Computed values

| Crystal | Space group | Case | Theory | Remark | Result | expt. |
|---|---|---|---|---|---|---|
| tetragonal NiCuAl2 | P4/mmm | (110) facet, 8.2 Å slab | PBE | - | density of states within about 0.2 eV of the Fermi level 0.368 states/eV per atom | - |
| orthorhombic Zr2TiSnN4Cl4 | Fmm2 | - | PBE+D3(BJ) | - | shear modulus (Hill average) 26.87 GPa; Young's modulus (Hill average) 65.79 GPa; highest zone-centre vibration of the computed cell 773.7 cm⁻¹; energy of mixing from ZrTiN2Cl2 and ZrSnN2Cl2 in the Pmm2 structure 1.745 meV/atom; Poisson's ratio (Hill average) 0.224 | - |
| trigonal TiCoNiSi6 | P3m1 | neutral Si vacancy (next to 1 Co, 3 Ni and 6 Si), 36-site supercell | rSCAN | - | density of states within about 0.4 eV of the Fermi level 0.342 states/eV per atom | - |
| Ge5C | P-62m | - | PBEsol | - | density of states within about 0.4 eV of the Fermi level 0.085 states/eV per atom | - |
| Si3N4 | - | (0001)-cut slab, approximately 7 Å thick, with P on the outermost N sites | PBEsol | - | ionization potential 5.62 eV | - |
| rock-salt ZrN | Fm-3m | N-site O, 1 out of 16 | PBE | - | density of states within about 0.4 eV of the Fermi level 0.323 states/eV per atom | - |
| monoclinic W2MoS6 | Cm | isolated sheet, 2-layer-thick film | HSE06@PBE | - | calculated band gap 1.86 eV | - |
| trigonal ordered ZnS0.5Te0.5 | P3m1 | (11-20) facet, 8.1 Å slab | HSE06 | - | ionization potential 5.99 eV | - |
| rock-salt PbSe | - | neutral interstitial Pb, 32-site supercell | PBEsol | - | largest shift of a host atom 0.473 Å | - |
| orthorhombic InGa2As3 | Imm2 | (100) facet, 6.1 Å slab | HSEsol | - | ionization potential 5.40 eV | - |
| trigonal Rb2PdC2 | P-3m1 | C-site P, -0.75% biaxial strain in the (0001) plane, 1/12 doping | r²SCAN | doubtful | net spin moment of the cell 1 μB | - |
| rhombohedral PbSnS2 | R-3m | (10-10) facet, 5.9 Å slab | LDA | - | electron affinity 4.29 eV | - |
| wurtzite CdS | P63mc | (11-20) surface, 8.4 Å film | PBEsol | - | ionization potential 6.17 eV | CdS (P63mc): ionisation energy = 7.21 eV |
| orthorhombic ordered In0.5Al0.5P0.75As0.25 | Pmm2 | neutral P vacancy (site 2 of 2), 32-site supercell | r²SCAN | doubtful | net spin moment of the cell 0.277 μB; largest spin moment on one atom 0.040 μB | - |
| In2GaAl2P5 | Cm | neutral P vacancy (site 1 of 5), 30-atom cell | PBEsol+D3 | doubtful | net spin moment of the cell 0.001 μB; largest spin moment on one atom 0.000 μB | - |
| Al5PAs4 | Imm2 | - | LDA | - | hole mass (harmonic mean over directions) 0.251 m_e | - |
| MgSn3O4 | - | isolated sheet | PBE | doubtful | electron affinity 2.71 eV | - |
| trigonal YScN2 | P3m1 | Sc-site Mn (site 3 of 3), 1 out of 9 | PBE | doubtful: the moment doesn't fit the electron count, so bands are partly filled on this k-mesh | net spin moment of the cell 2.378 μB; largest spin moment on one atom 2.572 μB | - |
| wurtzite InAs | P63mc | (10-10) facet, 3.8 Å slab | PBE | - | ionization potential 5.05 eV | InAs (F-43m): ionisation energy = 5.42 eV |
| CuAu-ordered GaAs0.5P0.5 | - | - | PBE+D3 | - | elastic Debye temperature 365.1 K | - |
| L12 TiPt3 | - | (111) facet, 13.5 Å slab | rev-vdW-DF2 | doubtful: it includes the strain energy of another functional's geometry | surface energy 2.02 J/m² | - |
| Sr2TiSnO6 | I4/m | (100) surface, 11.3 Å film | PBEsol | - | ionization potential 6.38 eV | - |
| TiMo3C4 | P-6m2 | - | PBEsol | - | formation energy -0.11 eV per atom | - |
| rhombohedral VTaC2 | R-3m | (11-20) facet, 7.7 Å slab | PBE | - | mean distance to the nearest neighbour 2.065 Å; distance between the film's outermost nuclei 6.213 Å; shortest distance between two atoms 1.952 Å | - |
| MgO | - | (10-10)-cut slab, thickness ≈ 14 Å | LDA | - | electron affinity 3.02 eV | - |
| Th | Fm-3m | - | LDA | - | density of states within about 0.4 eV of the Fermi level 1.493 states/eV per atom | - |
| Zn2SSe | P3m1 | - | PBE | doubtful: it includes the strain energy of another functional's geometry | formation energy -0.73 eV per atom | - |
| trigonal Si3GeSn2 | P3m1 | - | PBE | - | lattice constant a 4.178 Å; lattice constant c 10.29 Å; density 4.208 g/cm³; mean distance to the nearest neighbour 2.505 Å; shortest distance between two atoms other than H 2.409 Å | - |
| trigonal Zn6P3I2Br | P31m | - | PET-OMAD-S (machine-learned potential) | - | transverse speed of sound in a polycrystal 1.672 km/s; elastic Debye temperature 191.7 K | - |
| hexagonal Pb3Sn | P63/mmc | (0001) facet, 8.5 Å slab | PBEsol | - | surface energy 0.49 J/m² | - |
| monoclinic LuTaO4 | P2/c | (001) facet, 5.2 Å slab | PBEsol | - | calculated smallest direct gap 3.151 eV | - |
| trigonal Zn3Si2GeN6 | P31m | (10-10) facet, 4.7 Å slab | r2SCAN+D3(BJ) | - | electron affinity 4.55 eV | - |